Simulation summary

According to r2SCAN+rVV10, the reaction 1/2 F2(g) → F(surface) on initially bare InP(110), after adsorbing 8.2 F per nm² (1.47 nm² cell) (remark: this method missed its lab check on metals; a rebuilt layer, which a real surface needn't reach) has an average reaction energy from zero to this coverage of -3.52 eV and an interval-averaged reaction energy (coverage from 5.4/nm² to the current coverage) of -3.45 eV.
At the DFT-r2SCAN level, decohesion at a (111) layer of magnesium atoms substituting for copper in Cu (Fm-3m) (4.52 Mg per nm² or 1 per 4 primitive cells of the plane, neutral cell, cut between atomic planes 2.06 Å apart) (remark: not checked against measurements) shows a rigid ΔW_sep per Mg atom (doped minus pure crystal) of -0.31 eV, an ideal cleavage strength (rigid separation) of 20.4 GPa and a relative change in maximum cleavage stress compared with the pristine crystal of -8.3 %.
At the scalar-relativistic Hartree-Fock level, a pair of neutral O and Pb atoms in vacuum (lowest electronic state found, classical scattering by the repulsive part of the potential, by centre-of-mass energy) (remark: not checked against measurements) shows a σm at 100 eV of 3.41 Å², a σm at 300 eV of 2.03 Å², a σm at 1000 eV of 1.03 Å² and a σm at 3000 eV of 0.496 Å².
According to PBE0-D3(BJ), gaseous As(OH)3 has a molecular dipole moment of 1.86 D, an ε_HOMO of -8.21 eV, a computed energy difference between the LUMO and the HOMO of 7.66 eV, a zero-point correction of 108.0 kJ mol⁻¹, a standard-state entropy at 298 K of 331 J/(mol K) and a harmonic vibrational frequency of the most intense IR band of 679 cm⁻¹.
At the r2SCAN+rVV10 level, NO adsorbate on the clean (0001) surface of titanium (coverage 0.84 per nm², intact) (remark: the slab's magnetism is unchecked; the slab's magnetism is probably much exaggerated; at best metastable, as a reacted form is lower in r2SCAN+rVV10) shows a closest bonding distance of adsorbate O to surface Ti of 2.09 Å, a closest bonding distance of adsorbate N to surface Ti of 1.93 Å and a largest change in N-O bond length on adsorption of 0.277 Å.
According to r2SCAN ΔSCF on r2SCAN+rVV10 geometries, an F atom (in F3Si; bonded to Si; one of 3 alike) of reacted SiF4 (split into F3Si (on O) and F (on Si)) on dehydrated a-SiO2 surface carrying free OH groups (1.4 per nm²) alongside strained, exposed Si atoms (coverage 0.69 per nm²) (remark: its lab check passed, but had no case like this; one small patch, and a learned potential made the glass; the surface is metastable, as it has a lower form; other products may be lower) has a F 1s core-level binding energy (CLBE, from the surface's pre-adsorption vacuum level, aligned to one measured peak) of 693.29 eV.
At the scalar-relativistic r2SCAN level, a pair of neutral He and Ni atoms in vacuum (lowest electronic state found, spin-unrestricted) shows a S² expectation value at an internuclear distance of 0.6 Å of 0.00, a S² expectation value at an internuclear distance of 0.7 Å of 0.00, a S² expectation value at an internuclear distance of 0.8 Å of 0.00, a S² expectation value at an internuclear distance of 0.9 Å of 0.00, a S² expectation value at an internuclear distance of 1 Å of 0.00 and a S² expectation value at an internuclear distance of 1.1 Å of 0.00.
According to r2SCAN-D4//rev-vdW-DF2, solid Zr(C17H29)(C7H7) (C17H29 has SMILES CC(C)c1c[c-](C(C)C)c(C(C)C)c1C(C)C, C7H7 has SMILES C1=CC=C[CH-]C=C1) (molecular crystal, space group P21/c, 4 formula units per primitive cell) (remark: the same calculation in rev-vdW-DF2 missed its lab check on differences between like compounds) has a static sublimation energy without vibrational contributions of 117.0 kJ mol⁻¹, a subl. enthalpy (298 K, ΔE_static − 2RT approximation) of 112.0 kJ mol⁻¹ and a ΔE_disp (D4 part of the static sublimation energy) of 80.4 kJ mol⁻¹.
According to DFT-r2SCAN, the F_O defect in a-In-Zn-O (In/Zn = 1/2) (at an O site originally bonded to Zn at 1.95 Å, In at 2.15 Å, In at 2.23 Å, Zn at 2.46 Å, In at 2.48 Å, Fermi level at the conduction band minimum, against ½F2 and ½O2) (remark: a learned potential made the glass; not checked against measurements; one site in one model) has a ΔEf (charge +1) of -1.49 eV.
According to ωB97M-V//ωB97X-D3(BJ), the gas-phase dissociation HfBr(NMe2)3⁻ → HfBr(NMe2)2⁻ + NMe2 (remark: not checked against measurements; the ion is at best metastable; a dipole-bound anion wouldn't show in this basis) has an E_diss at 0 K of 3.40 eV.
According to DFT (LDA), polar orthorhombic (Pca2_1) HfO2, Zr on 25% of cation sites, dopants filling adjacent cation planes in turn, planes normal to the polar phase's c axis (stress-free, Hf24Zr8O64 cell, uniform polarization reversal with the polar and spacer layers swapping roles) (remark: not checked against measurements) has a relative energy of the reversed state (initial state = 0, dopants not redistributed) of 0.0 meV per formula unit and a half the switched polarization along c of 56.7 μC/cm².
At the r2SCAN + Boltzmann transport with a constant mean free path level, 1T-NiTe2 (P-3m1) (r2SCAN structure) (remark: this method missed its lab check; without dispersion, so weakly bound layers or chains may lie too far apart; a component's sign depends on the scattering that is assumed) shows an ordinary Hall effect (OHE) coefficient in a weak a-axis magnetic field at 295 K (negative for electrons) of -2.73 ×10⁻¹⁰ m³/C, an ordinary Hall coefficient R0 in the low-field limit (T = 295 K, H ∥ c, negative for electrons) of -2.56 ×10⁻¹⁰ m³/C and an ordinary ⟨RH⟩ (295 K, B → 0, orientation average) of -2.67 ×10⁻¹⁰ m³/C.
According to ωB97M-V//ωB97X-D3(BJ), the electron-induced dipolar dissociation of gaseous AlClBr into Br⁻ and AlCl⁺ (remark: not checked against measurements) has a thermodynamic energy threshold E_thr at 0 K of 8.16 eV.
According to a mean-field microkinetic model on RPBE//rev-vdW-DF2 (worse than guessing on published processes), the thermal ALD process for Al3Ta with Ta(CH3)3Cl2 as the first precursor and Al(CH3)3 as the second reactant on Al-terminated Al3Ta(110) (doses: 10 Pa for 2 s then 100 Pa for 10 s, with 5 s purges) (remark: this model missed its lab check; growth from the precursor alone may be false; the model has no sink for the precursor's carbon, so any that stays limits growth; saturation is unsure, as dense layers rebuild the surface; no growth of Al3Ta; that may be false, as this functional puts deposition too far uphill) has a net areal density of Al atoms added per cycle at 100 °C of 0.00 atoms/nm², a net areal density of Ta atoms added per cycle at 100 °C of 0.00 atoms/nm², a net areal density of Al atoms added per cycle at 200 °C of 0.00 atoms/nm² and a net areal density of Ta atoms added per cycle at 200 °C of 0.00 atoms/nm².
At the transition-state theory on optB88-vdW//r2SCAN+rVV10 level, the reaction Zr(NMe2)4 → C8H23N4Zr* + H* (by C-H scission; Zr(NMe2)4 = tetrakis(dimethylamido)zirconium) at a full inhibitor layer of acetylacetone (enol) (bound by Hacac → C5H7O2* + ½ H2; 2.7 per nm²) on clean W(110) (1.48 nm² cell, gas at 10 Pa) (remark: not checked against measurements; a product has no bond to the surface, and might desorb; an unconfirmed saddle; assumes that the H is carried off; with estimated vibrations) shows a lg(r_net / s⁻¹) per site, competing pathways excluded, T = 150 °C of -18.4, a lg(r_net / s⁻¹) per site, competing pathways excluded, T = 250 °C of -16.3 and a lg(r_net / s⁻¹) per site, competing pathways excluded, T = 350 °C of -14.8.
According to LC-ωPBE-D3(BJ)/SMD//B3LYP-D4, the acid hydrolysis of the Si-O bond in the silicon oxynitride cluster model SiF3-OSi(NH2)3 by aqueous H3O⁺ (3 further explicit waters, etchant at 1 mol/L, an alternative to the lowest path found, associative path) (remark: this method missed its lab check; rough, as a constrained structure stands in for a saddle) has an activation free energy at 25 °C (largest rise from the reactants or any earlier minimum) of 43.2 kJ mol⁻¹.
According to ωB97X-D3(BJ), the ligand redistribution Si(CH3)4(g) + AlCl3(g) → SiCl(CH3)3(g) + Al(CH3)Cl2(g) has a Si–C interatomic distance for the bond that reacts in the first reactant of 1.88 Å, a Si-C Mayer BO (reacting bond, reactant 1) of 1.12, a first reactant's Hirshfeld charge on silicon of 0.39 e, a reacting Al-Cl bond distance in reactant 2 of 2.07 Å, a Mayer bond order in reactant 2 of the Al–Cl bond involved in the reaction of 1.27 and a Hirshfeld (stockholder) charge of aluminum in the second reactant of 0.54 e.
According to optB88-vdW//rev-vdW-DF2, SiHBr(a) → SiH(a) + Br(a) on the Si-terminated (10-12) face of TaSi2 (remark: the same calculation in rev-vdW-DF2 missed its lab check; the surface itself rearranges) has an activation energy from the adsorbed reactant of 0.61 eV.
According to B2GP-PLYP-D3(BJ)//ωB97X-D3(BJ), F⁻ production by DEA to gas-phase TiF2(NH3) with TiF(NH3) as the neutral fragment (remark: not checked against measurements; a ground state's spin is unsure) has a thermodynamic energy threshold E_thr at 0 K of 3.36 eV.
At the ωB97M-V/SMD//B3LYP-D4 with 12 explicit outer waters level, the aqueous equilibrium [Hg(H2O)6]²⁺ + SO4²⁻ ⇌ [Hg(SO4)(H2O)5] + H2O (ligand, in any protonation state: sulfate) (remark: this method missed its lab check; the method's mean absolute error on like measurements is 1.8 log units) shows a log stability constant (log₁₀ K) at 25 °C of 2.3 and a ΔG° of reaction at 25 °C of -12.9 kJ mol⁻¹.
At the r2SCAN-D4//ωB97X-D3(BJ) level, the gas-phase dissociative ionization e⁻ + Ni(C2Me2)(CO)3 → Ni(C2Me2)(CO)2⁺ + CO + 2 e⁻ (C2Me2: 2-butyne) (remark: not checked against measurements; the double hybrid and the other functionals disagree) shows a thermodynamic energy threshold E_thr at 0 K of 8.54 eV.
According to PBEsol ΔSCF on HSE06 geometries, an O atom (bonded to 3 Al at 1.75 to 1.98 Å; 4.5 Å from the defect's centre; 1.9 Å into the amorphous Al2O3 from the interface) at an O vacancy (charge 0; 0.6 Å into the amorphous ZrO2 from the interface) in a stack of amorphous ZrO2 on amorphous Al2O3 (remark: atoms' shifts narrowly missed their lab check; one small model of the interface; includes this model's interface dipole) has an O 1s core-level shift with respect to the mean binding energy in the interior of a-ZrO2 without the defect of 0.92 eV, an O 1s initial-state shift with respect to the average binding energy in the interior of the amorphous ZrO2 without the defect of -0.13 eV and a final-state shift ΔEFS(O 1s) vs. the mean line inside a-ZrO2 without the defect of 1.05 eV.
According to DFT (LDA), Lu-doped m-Hf0.5Zr0.5O2 (P21/c), 6.25 cat% Lu, with 1.56% compensating O vacancies (clamped to the polar phase's (001) plane at +2% biaxial strain, in its own lowest orientation, one quasi-random Hf15Zr15Lu2O63 cell) (remark: not checked against measurements) has a shortest lattice parameter of the pseudocubic cell of 5.103 Å, an intermediate pseudo-cubic cell parameter of 5.107 Å and a max(apc, bpc, cpc) of 5.305 Å.
At the HSE06 on r2SCAN+rVV10 geometries level, C-alloyed polar Pca2₁ HfO2 with C on 6.25% of cation sites (stress-free, one quasi-random Hf30C2O64 cell, uniform polarization reversal through the tetragonal structure) (remark: not checked against measurements; the tetragonal structure is no minimum here, so the path may pass by others) shows a polarisation switching barrier of 103.7 meV per formula unit.
At the RPBE//rev-vdW-DF2 level, the reaction of adsorbed SiF with adsorbed H to form adsorbed HF and adsorbed Si on molybdenum (110) (remark: not checked against measurements) shows a ΔE of reaction with adsorbates at infinite separation of 1.90 eV.
According to DFT (LDA), (La, Sc) co-doped Ruddlesden-Popper Sr3Ti2O7 (1 La on Sr sites and 1 Sc on Ti sites per 2 formula units) (lowest arrangement found, stress-free, space group P1, the ideal Ruddlesden-Popper cell's axes a ≤ b) (remark: the same calculation in PBEsol on the r2SCAN+rVV10 structure missed its lab check) has an optical relative permittivity parallel to a of 5.20, a bb component of the electronic dielectric tensor of 5.22 and a high-frequency dielectric constant along c of 5.00.
At the DLPNO-CCSD(T)/CBS//B3LYP-D4 plus ωB97M-V/SMD solvation level, the aqueous reaction HCl + Ga(OH)2(NHGa(OH)2(H2O))(H2O) → Ga(OH)2(NH2)(H2O) + GaCl(OH)2(H2O) (undissociated molecules at 1 mol/L in pure water, no explicit solvent) (remark: checked against only a few measurements) shows a reaction free energy at 25 °C of -78.5 kJ mol⁻¹.
At the HSE06 on r2SCAN geometries level, the (111) CTB centred on an anion layer in ScN (Fm-3m) (repeated every 28 Å) (remark: not checked against measurements; a shift away from the gap comes only from the repetition) shows a computed band gap reduction of 0.055 eV, a valence band maximum relative to that of the perfect crystal of 0.146 eV and an E_CBM − E_CBM(perfect crystal) of 0.091 eV.
At the CCSD(T)//PBE0-D3(BJ) level, the gas-phase reaction [AgCl]2 → 2 AgCl (remark: not checked against measurements) shows a ΔH_diss at 298 K of 178.5 kJ mol⁻¹.
According to rev-vdW-DF2, Ti(CH3C(CH2)CH3)Br3 adsorbed on Al-terminated γ-TiAl(110) (remark: this method missed its lab check; some starts fell apart, so it may be short-lived) has a formation energy referenced to solid Ti and gas-phase HBr, CH4 and H2 of -2.71 eV.
According to r2SCAN molecular dynamics, the recoil ejection of SiH3 from the surface of Si(110), with one H on each top Si atom, then modified (added H: 4.8 per nm²) (kick along the outward normal to the group SiH3 as a whole, which has 1 Si-Si bond to the surface and whose Si lies 0.97 Å below the highest atom, 1.25 nm² cell at 0 K, one trajectory after a recoil of 4.104 eV) has a magnetic moment enclosed by the atom-centred spheres of the SiH3 at a simulation time of 11.73 fs of 0.00 Bohr magnetons, a magnetic moment enclosed by the atom-centred spheres of the SiH3 at a simulation time of 21.92 fs of 0.00 Bohr magnetons, a magnetic moment enclosed by the atom-centred spheres of the SiH3 at a simulation time of 37.24 fs of 0.00 Bohr magnetons, a magnetic moment enclosed by the atom-centred spheres of the SiH3 at a simulation time of 55.31 fs of 0.00 Bohr magnetons and a magnetic moment enclosed by the atom-centred spheres of the SiH3 at a simulation time of 79.51 fs of 0.25 Bohr magnetons.
At the r2SCAN+rVV10 level, the reaction N-H* + MoOF4 → N-MoOF3* + HF on AlN(0001) with 3/4 ML NH2 and 1/4 ML NH3 on the top-layer Al atoms (1.00 nm² cell) (remark: this method missed its lab check on barriers; an unconfirmed saddle; includes a surface proton's move; other bonds change too; the polar slab has an unscreened field; the saddle may be that of another motion) shows an activation barrier from the adsorbed state of 0.71 eV.